two-atom system of uncharged Cl and Pd in free space, best candidate found for the electronic ground state / scalar-relativistic r2SCAN / relative energy E$_{rel}$ of the second-lowest vs. the lowest electronic configuration found at 0.25 Å: 0.52 eV / relative energy E$_{rel}$ of the second-lowest vs. the lowest electronic configuration found at 0.3 Å: 0.19 eV / relative energy E$_{rel}$ of the second-lowest vs. the lowest electronic configuration found at 0.35 Å: 0.69 eV / relative energy E$_{rel}$ of the second-lowest vs. the lowest electronic configuration found at 1 Å: 0.64 eV / relative energy E$_{rel}$ of the second-lowest vs. the lowest electronic configuration found at 1.2 Å: 0.35 eV / relative energy E$_{rel}$ of the second-lowest vs. the lowest electronic configuration found at 1.3 Å: 0.51 eV
two-atom system of uncharged V and Te in free space, best candidate found for the electronic ground state / scalar-relativistic r2SCAN / relative energy E$_{rel}$ of the second-lowest vs. the lowest electronic configuration found at 1.2 Å: 0.72 eV / relative energy E$_{rel}$ of the second-lowest vs. the lowest electronic configuration found at 1.3 Å: 0.28 eV / relative energy E$_{rel}$ of the second-lowest vs. the lowest electronic configuration found at 1.4 Å: 0.05 eV / relative energy E$_{rel}$ of the second-lowest vs. the lowest electronic configuration found at 1.5 Å: 0.33 eV / relative energy E$_{rel}$ of the second-lowest vs. the lowest electronic configuration found at 1.6 Å: 0.82 eV / relative energy E$_{rel}$ of the second-lowest vs. the lowest electronic configuration found at 1.8 Å: 0.39 eV
two-atom system of uncharged Te and Os in free space, best candidate found for the electronic ground state / scalar-relativistic r2SCAN / relative energy E$_{rel}$ of the second-lowest vs. the lowest electronic configuration found at 0.45 Å: 0.22 eV / relative energy E$_{rel}$ of the second-lowest vs. the lowest electronic configuration found at 0.5 Å: 0.43 eV / relative energy E$_{rel}$ of the second-lowest vs. the lowest electronic configuration found at 0.6 Å: 0.77 eV / relative energy E$_{rel}$ of the second-lowest vs. the lowest electronic configuration found at 0.7 Å: 0.92 eV / relative energy E$_{rel}$ of the second-lowest vs. the lowest electronic configuration found at 0.8 Å: 0.96 eV / relative energy E$_{rel}$ of the second-lowest vs. the lowest electronic configuration found at 1 Å: 0.93 eV
an isolated pair of neutral K and Cr atoms, lowest electronic state found / scalar-relativistic r2SCAN / relative energy E$_{rel}$ of the second-lowest vs. the lowest electronic configuration found at 1.3 Å: 0.32 eV / relative energy E$_{rel}$ of the second-lowest vs. the lowest electronic configuration found at 1.4 Å: 0.02 eV / relative energy E$_{rel}$ of the second-lowest vs. the lowest electronic configuration found at 1.5 Å: 0.36 eV / relative energy E$_{rel}$ of the second-lowest vs. the lowest electronic configuration found at 1.6 Å: 0.69 eV / relative energy E$_{rel}$ of the second-lowest vs. the lowest electronic configuration found at 2 Å: 0.93 eV / relative energy E$_{rel}$ of the second-lowest vs. the lowest electronic configuration found at 2.2 Å: 0.86 eV
two-atom system of uncharged O and Tc in free space, best candidate found for the electronic ground state / scalar-relativistic r2SCAN / relative energy E$_{rel}$ of the second-lowest vs. the lowest electronic configuration found at 0.15 Å: 0.22 eV / relative energy E$_{rel}$ of the second-lowest vs. the lowest electronic configuration found at 0.2 Å: 0.53 eV / relative energy E$_{rel}$ of the second-lowest vs. the lowest electronic configuration found at 0.25 Å: 0.60 eV / relative energy E$_{rel}$ of the second-lowest vs. the lowest electronic configuration found at 0.3 Å: 0.51 eV / relative energy E$_{rel}$ of the second-lowest vs. the lowest electronic configuration found at 0.35 Å: 0.33 eV / relative energy E$_{rel}$ of the second-lowest vs. the lowest electronic configuration found at 0.4 Å: 0.15 eV
an isolated pair of neutral Pd and I atoms, lowest electronic state found / scalar-relativistic r2SCAN / relative energy E$_{rel}$ of the second-lowest vs. the lowest electronic configuration found at 0.35 Å: 0.15 eV / relative energy E$_{rel}$ of the second-lowest vs. the lowest electronic configuration found at 0.4 Å: 0.02 eV / relative energy E$_{rel}$ of the second-lowest vs. the lowest electronic configuration found at 0.45 Å: 0.29 eV / relative energy E$_{rel}$ of the second-lowest vs. the lowest electronic configuration found at 0.6 Å: 0.64 eV / relative energy E$_{rel}$ of the second-lowest vs. the lowest electronic configuration found at 0.7 Å: 0.42 eV / relative energy E$_{rel}$ of the second-lowest vs. the lowest electronic configuration found at 0.8 Å: 0.09 eV
an isolated pair of neutral Si and Ti atoms, lowest electronic state found / scalar-relativistic r2SCAN / relative energy E$_{rel}$ of the second-lowest vs. the lowest electronic configuration found at 0.15 Å: 0.39 eV / relative energy E$_{rel}$ of the second-lowest vs. the lowest electronic configuration found at 0.2 Å: 0.16 eV / relative energy E$_{rel}$ of the second-lowest vs. the lowest electronic configuration found at 0.25 Å: 0.60 eV / relative energy E$_{rel}$ of the second-lowest vs. the lowest electronic configuration found at 0.3 Å: 0.85 eV / relative energy E$_{rel}$ of the second-lowest vs. the lowest electronic configuration found at 0.7 Å: 0.60 eV / relative energy E$_{rel}$ of the second-lowest vs. the lowest electronic configuration found at 0.8 Å: 0.02 eV
two-atom system of uncharged B and Zn in free space, best candidate found for the electronic ground state / scalar-relativistic r2SCAN / relative energy E$_{rel}$ of the second-lowest vs. the lowest electronic configuration found at 2 Å: 0.87 eV